Calculated properties

The (100) facet of tetragonal Sc3GeN (space group P4/mbm) (9.1 Å slab) was studied in DFT-r2SCAN, where its density of states within about 0.2 eV of the Fermi level equals 0.886 states/eV per atom.